formula; system; theory; remark; energy change from the bare film (per pair of charges put on the faces, taking up HF, negative if favorable) [eV]
a free-standing (101) film of 8 cation layers cut from polar orthorhombic (Pca21) HfO2; polar axis c, with 1 × (F⁻ added on the positive face and H⁺ added on the negative face) per 36 Å² cell; LDA on r2SCAN+rVV10 geometries; "not checked against measurements; the bare film is only metastable"; -3.951